{"formula": "Ag2GeS3", "sg": "Cc, #9", "case": "(010) surface, 18.1 Å film", "xc": "r2SCAN", "average nearest-neighbor distance [Å]": 2.299, "separation of the film's two opposite outermost atomic planes [Å]": 17.26, "shortest interatomic distance d_min [Å]": 2.150}
{"formula": "Ba4CaAg", "sg": "P4/mmm, #123", "case": "(110) surface, 8.7 Å film", "xc": "r2SCAN", "average nearest-neighbor distance [Å]": 3.768, "separation of the film's two opposite outermost atomic planes [Å]": 6.368, "shortest interatomic distance d_min [Å]": 3.370}
{"formula": "RuSeTe", "sg": "P2_13, #198", "case": "(001) surface, 9.2 Å film", "xc": "HSE06", "average nearest-neighbor distance [Å]": 2.482, "separation of the film's two opposite outermost atomic planes [Å]": 7.706, "shortest interatomic distance d_min [Å]": 2.380}
{"formula": "In2STe2", "sg": "Imm2, #44", "case": "(100) surface, 4.4 Å film", "xc": "HSE06", "average nearest-neighbor distance [Å]": 2.519, "separation of the film's two opposite outermost atomic planes [Å]": 2.597, "shortest interatomic distance d_min [Å]": 2.389}
{"formula": "NpNi2Ge2", "sg": "I4/mmm, #139", "case": "(100) surface, 6.0 Å film", "xc": "PBEsol", "remark": "not the ground state", "average nearest-neighbor distance [Å]": 2.412, "separation of the film's two opposite outermost atomic planes [Å]": 4.260, "shortest interatomic distance d_min [Å]": 2.239}
{"formula": "BaCuZn2", "sg": "R3m, #160", "case": "(11-20) surface, 8.6 Å film", "xc": "r2SCAN", "average nearest-neighbor distance [Å]": 2.661, "separation of the film's two opposite outermost atomic planes [Å]": 7.376, "shortest interatomic distance d_min [Å]": 2.448}
{"formula": "TiAl5", "sg": "C2/m, #12", "case": "(010) surface, 8.5 Å film", "xc": "r2SCAN", "average nearest-neighbor distance [Å]": 2.674, "separation of the film's two opposite outermost atomic planes [Å]": 6.711, "shortest interatomic distance d_min [Å]": 2.659}
{"formula": "SrCaAg", "sg": "I4mm, #107", "case": "(100) surface, 5.7 Å film", "xc": "r2SCAN", "average nearest-neighbor distance [Å]": 3.187, "separation of the film's two opposite outermost atomic planes [Å]": 3.865, "shortest interatomic distance d_min [Å]": 3.062}
{"formula": "ScBN2", "sg": "C2/m", "case": "(001) surface, 9.8 Å film", "xc": "r2SCAN", "average nearest-neighbor distance [Å]": 1.690, "separation of the film's two opposite outermost atomic planes [Å]": 7.246, "shortest interatomic distance d_min [Å]": 1.429}
{"formula": "Pt8Al", "sg": "I4/mmm, #139", "case": "(100) surface, 12.4 Å film", "xc": "r2SCAN", "average nearest-neighbor distance [Å]": 2.686, "separation of the film's two opposite outermost atomic planes [Å]": 10.89, "shortest interatomic distance d_min [Å]": 2.642}
{"formula": "LiLa2SbO6", "sg": "P2_1/c, #14", "case": "(010) surface, 5.7 Å film", "xc": "HSE06", "average nearest-neighbor distance [Å]": 2.005, "separation of the film's two opposite outermost atomic planes [Å]": 5.045, "shortest interatomic distance d_min [Å]": 1.915}
{"formula": "Cd3Hg2Se2Te3", "sg": "Cm, #8", "case": "(010) surface, 9.0 Å film", "xc": "HSE06", "average nearest-neighbor distance [Å]": 2.683, "separation of the film's two opposite outermost atomic planes [Å]": 7.448, "shortest interatomic distance d_min [Å]": 2.606}
{"formula": "Ti2Ag3", "sg": "P4/nmm, #129", "case": "(100) surface, 5.0 Å film", "xc": "r2SCAN", "remark": "doubtful", "average nearest-neighbor distance [Å]": 2.737, "separation of the film's two opposite outermost atomic planes [Å]": 3.633, "shortest interatomic distance d_min [Å]": 2.580}
{"formula": "Tl3ClBr2", "sg": "Immm, #71", "case": "(100) surface, 11.5 Å film", "xc": "HSE06", "average nearest-neighbor distance [Å]": 3.184, "separation of the film's two opposite outermost atomic planes [Å]": 9.274, "shortest interatomic distance d_min [Å]": 3.056}
{"formula": "Sc4FeGa", "case": "(010) film, about 12 Å thick (on the ordered crystal's own axes), with Hf for the outermost Sc", "xc": "PBEsol", "average nearest-neighbor distance [Å]": 2.599, "out-of-plane distance between the outermost atoms [Å]": 9.461, "nearest-neighbour separation between a substitutional atom and the host film [Å]": 2.390}
{"formula": "HfAuAl", "sg": "P6_3/mmc, #194", "case": "(11-20) surface, 4.4 Å film", "xc": "r2SCAN", "average nearest-neighbor distance [Å]": 2.794, "separation of the film's two opposite outermost atomic planes [Å]": 2.828, "shortest interatomic distance d_min [Å]": 2.784}
{"formula": "In2Al3P2As3", "sg": "C2, #5", "case": "(100) surface, 18.2 Å film", "xc": "HSE06", "average nearest-neighbor distance [Å]": 2.446, "separation of the film's two opposite outermost atomic planes [Å]": 17.66, "shortest interatomic distance d_min [Å]": 2.343}
{"formula": "Ca2ZrSnS6", "sg": "P2_1/c, #14", "case": "(010) surface, 7.0 Å film", "xc": "PBEsol", "average nearest-neighbor distance [Å]": 2.469, "separation of the film's two opposite outermost atomic planes [Å]": 6.159, "shortest interatomic distance d_min [Å]": 2.359}
{"formula": "RhAuCu2", "sg": "P4/mmm, #123", "case": "(110) surface, 5.8 Å film", "xc": "r2SCAN", "average nearest-neighbor distance [Å]": 2.579, "separation of the film's two opposite outermost atomic planes [Å]": 4.155, "shortest interatomic distance d_min [Å]": 2.545}
{"formula": "Sr2Pd2Bi3", "sg": "C2/m", "case": "(100) surface, 5.3 Å film", "xc": "r2SCAN", "average nearest-neighbor distance [Å]": 2.795, "separation of the film's two opposite outermost atomic planes [Å]": 3.090, "shortest interatomic distance d_min [Å]": 2.751}
{"formula": "Ti4VGe3", "sg": "I4/mcm, #140", "case": "(101) surface, 6.6 Å film", "xc": "r2SCAN", "average nearest-neighbor distance [Å]": 2.560, "separation of the film's two opposite outermost atomic planes [Å]": 5.580, "shortest interatomic distance d_min [Å]": 2.423}
{"formula": "CdInSbSe", "case": "(11-20)-oriented film, about 9 Å thick (on the ordered crystal's own axes), with Bi for the outermost Sb", "xc": "PBEsol", "average nearest-neighbor distance [Å]": 2.674, "out-of-plane distance between the outermost atoms [Å]": 7.978, "nearest-neighbour separation between a substitutional atom and the host film [Å]": 2.843}
{"formula": "RuNiCuAl2", "sg": "I4mm, #107", "case": "(100) surface, 8.9 Å film", "xc": "r2SCAN", "average nearest-neighbor distance [Å]": 2.455, "separation of the film's two opposite outermost atomic planes [Å]": 7.239, "shortest interatomic distance d_min [Å]": 2.391}
{"formula": "ThPtAl", "sg": "P-62m, #189", "case": "(10-10) surface, 18.7 Å film", "xc": "r2SCAN", "average nearest-neighbor distance [Å]": 2.789, "separation of the film's two opposite outermost atomic planes [Å]": 17.69, "shortest interatomic distance d_min [Å]": 2.595}